Formula & Symmetry & Case & Functional & Remark & Result \\
\hline
BaAuGe & #187 & - & DFT (PBEsol) & - & formation energy -0.7 eV per atom \\
fluorite-type PtIn2 & - & (311) surface plane, 5.8 Å film & DFT-LDA & - & work function 4.4 eV \\
PtAu5Ag4 & #123 & (101) surface plane, 11.3 Å film & DFT (PBEsol) & doubtful & density of states within about 0.2 eV of the Fermi level 0.429 states/eV per atom \\
LiIrSn4 & Fmmm & Au substituting for Li, 1 in 4 & SOGGA & - & density of states within about 0.4 eV of the Fermi level 0.277 states/eV per atom \\
Ru3Ir & P63/mmc & - & DFT-LDA & - & density of states within about 0.4 eV of the Fermi level 0.843 states/eV per atom \\
BaIr2BAs & #107 & - & DFT (PBEsol) & - & elastic constant C33 113.4 GPa; elastic constant C44 42.89 GPa; Poisson's ratio (Hill average) 0.246; longitudinal speed of sound in a polycrystal 4.158 km/s; transverse speed of sound in a polycrystal 2.414 km/s; elastic Debye temperature 300.0 K \\
2H-silicon carbide & #186 & - & mBJ & - & median energy of the optical transitions 8.387 eV \\
TaW2Mo2 & #166 & (0001) surface plane, 4.6 Å film & DFT (r2SCAN) & - & density of states within about 0.2 eV of the Fermi level 1.101 states/eV per atom \\
Sn3Ge5Se5Te3 & #6 & neutral Sn vacancy (next to 3 Se), 32-atom cell & hybrid DFT (HSE06) & - & calculated widest gap near the Fermi level 0.936 eV; calculated gap between filled and empty levels 0.000 eV \\
Mg4PtSi2 & R-3m & - & MS-B86bl & - & density of states within about 0.4 eV of the Fermi level 0.340 states/eV per atom \\
In4Ga4P3As5 & #156 & - & HISS & - & calculated widest gap near the Fermi level 0.957 eV; calculated gap between filled and empty levels 0.957 eV \\
KCaAs & #129 & (100) surface plane, 7.6 Å film & HSE03 & - & calculated smallest direct gap 1.151 eV \\
HfCo4Al3 & P4/mmm & Zr substituting for Hf, 1 in 4 & r2SCAN+rVV10 & - & density of states within about 0.4 eV of the Fermi level 0.404 states/eV per atom; spin polarisation near the Fermi level 44.82 %; net spin moment of the cell 5.912 μB; largest spin moment on one atom 0.560 μB \\
Ba2CdSb2 & #36 & (100) surface plane, 7.3 Å film & DFT-LDA & - & calculated smallest direct gap 0.345 eV \\
Sc2NiAs & - & thin film exposing the (010) face, about 9 Å thick (on the ordered crystal's own axes), with Au for the outermost Ni & DFT (r2SCAN) & - & magnetic moment 0.1 μB per atom \\
MgScMoO4 & Imma & - & PBEsol+DMFT & - & largest lasting moment of a d shell in the paramagnet 1.633 μB; largest instantaneous moment of a d shell 2.148 μB \\
TaMoSe4 & Pmma & sheet, 3 layers & rVV10 & - & cleavage energy 0.5 J/m² \\
AuInBi & C2/m & - & DFT (PBEsol) & - & density of states within about 0.4 eV of the Fermi level 0.383 states/eV per atom \\
Bi3Se4 & #166 & substitutional Mg on the Bi site (site 1 of 2), 1 in 12 & optB88-vdW & - & density of states within about 0.4 eV of the Fermi level 0.368 states/eV per atom \\
BaCuCrAs2 & #119 & - & WC & - & density of states within about 0.2 eV of the Fermi level 0.439 states/eV per atom; spin polarisation near the Fermi level 95.10 %; largest spin moment on one atom 3.138 μB \\
MgZrGa2 & P4/mmm & Zn substituting for Ga, 1 in 16 & DFT (r2SCAN) & - & density of states within about 0.4 eV of the Fermi level 0.287 states/eV per atom \\
NiGaF6 & #148 & (10-10) surface plane, 5.6 Å film & DFT-LDA & - & electron affinity 8.7 eV \\
TiV2 & #194 & - & r2SCAN+D3(BJ) & - & volume 14 Å³ per atom \\
La6In2NO & Fm-3m & Sn substituting for In, 1 in 8 & r2SCAN+SOC & doubtful: it includes the strain energy of another functional's geometry & substitution energy -0.6 eV \\
Ba4S3O & #215 & - & BEEF-vdW & - & shear modulus (Hill average) 4.90 GPa; Young's modulus (Hill average) 13.96 GPa; highest zone-centre vibration of the computed cell 263.8 cm⁻¹; energy of mixing from BaO and BaS in the F-43m structure 27.88 meV/atom; Poisson's ratio (Hill average) 0.424; longitudinal speed of sound in a polycrystal 3.251 km/s \\
Sr6Ca6SnSi5 & P-6 & - & vdW-DF-C09 & doubtful: it includes the strain energy of another functional's geometry & energy of mixing from SrCaSn and SrCaSi in the P-62m structure 4.611 meV/atom \\
WMoS2Se2 & Pmn21 & Ga substituting for W, 1 in 4 & r2SCAN+rVV10 & - & lattice constant a 3.297 Å; lattice constant b 12.90 Å; lattice constant c 5.669 Å; mean distance from the doped site to its 6 nearest neighbours 2.511 Å; change in volume per atom 2.871 % \\
Ba2Zn & #140 & (101) surface plane, 13.7 Å film & PBEsol+D3(BJ) & - & density of states within about 0.2 eV of the Fermi level 1.344 states/eV per atom \\
HfTiFe2Ir2Ga2 & #115 & neutral Hf antisite on the Fe site, 32-atom cell, from the pure elements & BEEF-vdW & doubtful: it includes the strain energy of another functional's geometry & formation energy 2.4 eV \\
Pt5Ge2 & #15 & (100) surface plane, 10.7 Å film & DFT (r2SCAN) & - & surface energy 1.1 J/m² \\
LaPtSi2 & C2/c & Ni substituting for Si (3-fold site), 1 in 16 & DFT (r2SCAN) & - & lattice constant a 4.360 Å; lattice constant b 16.98 Å; lattice constant c 4.245 Å; mean distance from the doped site to its 3 nearest neighbours 2.436 Å; change in volume per atom -0.232 % \\
Sc5Si2Sb & Fmmm & Lu substituting for Sc (4-fold site), 1 in 20 & PET-OMAD-S (machine-learned potential) & - & substitution energy 0.4 eV \\